First-principles data

According to HSE, ordered Cs$_{0.5}$Rb$_{0.375}$K$_{0.125}$H (space group No. 166) has a computed band gap with SOC of 3.33 eV.
At the r²SCAN level, BiHfGe$_2$O$_8$ (space group No. 119) shows a modulus of elasticity in shear of 74.8 GPa, a Young's modulus E of 197 GPa, a Poisson's ratio of 0.32, a ρ of 7.39 g/cm³, an inverse volume compressibility of 178 GPa and an elastic anisotropy index Aᵁ of 1.4.
At the r2SCAN+rVV10 level, Na$_2$TlSbS$_4$ (space group No. 114) shows a principal component of the electric field gradient at the sodium site of -0.64 ×10²¹ V/m², an asymmetry parameter η of the Na EFG tensor of 0.06, an absolute value of the nuclear quadrupole coupling constant of sodium of 1.61 MHz, a highest nuclear quadrupole resonance frequency of sodium of 0.807 MHz, a principal component of the electric field gradient at the thallium site of -2.34 ×10²¹ V/m² and an asymmetry parameter η of the Tl EFG tensor of 0.00.
At the r²SCAN level, CaPdCuP$_2$ (space group No. 119) shows a principal component of the electric field gradient at the calcium site of -0.48 ×10²¹ V/m², an asymmetry parameter η of the Ca EFG tensor of 0.00, an absolute value of the nuclear quadrupole coupling constant of calcium of 0.476 MHz, a highest nuclear quadrupole resonance frequency of calcium of 0.102 MHz, a principal component of the electric field gradient at the copper site of 0.12 ×10²¹ V/m² and an asymmetry parameter η of the Cu EFG tensor of 0.00.
According to r2SCAN+rVV10, K$_2$SeI$_2$Br$_4$ (space group No. 87) has a mean net atomic charge of K from Bader analysis of 0.86 e, a mean net atomic charge of Se from Bader analysis of 0.70 e, a mean net atomic charge of I from Bader analysis of -0.33 e and a mean net atomic charge of Br from Bader analysis of -0.44 e.
According to r2SCAN+rVV10, C$_{14}$H$_{12}$ClNO$_2$ (space group No. 2) has a C 2p orbital occupancy per atom of 2.7, a DOS-weighted average of E − E$_{VBM}$ over occupied C 2p states of -4.98 eV, a H 1s orbital occupancy per atom of 0.7, a DOS-weighted average of E − E$_{VBM}$ over occupied H 1s states of -5.90 eV, an O 2p orbital occupancy per atom of 4.4 and a DOS-weighted average of E − E$_{VBM}$ over occupied O 2p states of -3.76 eV.
At the r²SCAN level, Au$_3$In$_2$Ga$_2$ (space group No. 12) shows a C$_{abs}$/V of a small sphere in water (400–700 nm) of 9.9 μm²/μm³ and a C$_{abs}$/V of a small sphere in water (700–1350 nm) of 3.3 μm²/μm³.
According to r²SCAN, CeIrSb (space group No. 62) (remark: metallic, and in good metals electrons carry most of the heat) has a B/G of 2.43, a P-wave velocity V$_P$ of 3.97 km/s, a shear wave velocity of 2.05 km/s, a mean sound velocity v$_m$ of 2.29 km/s, a T$_D$ of 242 K and a glass limit of κ$_{lat}$ of 0.56 W/mK.
According to r²SCAN, Ca$_3$Si$_2$ (space group No. 127) has a bulk modulus B of 45 GPa.
According to r²SCAN, YB$_2$C$_2$ (space group No. 127) has a real dielectric function ε$_1$(633 nm) of -0.18 and an imaginary dielectric function ε$_2$(633 nm) of 5.9.
At the r2SCAN+U level, MnV$_3$O$_8$ (space group No. 5) shows a m*$_{DOS}$ (electrons) of 9.8 m0, a N$_C$ (300 K) of 7.8e+20 cm^-3, a separation between the lowest conduction band and the next one of the same spin of 0.16 eV, a valence-band hole effective mass of 5.1 m0, a m*$_{DOS}$,h of 5.6 m0 and a N$_v$ at 300 K of 3.3e+20 cm^-3.
At the r2SCAN+SOC level, C14H11N3O4 (space group P21) shows a SOC-induced valence-band spin splitting of 0.00 meV and a conduction band spin-splitting energy of 0.00 meV.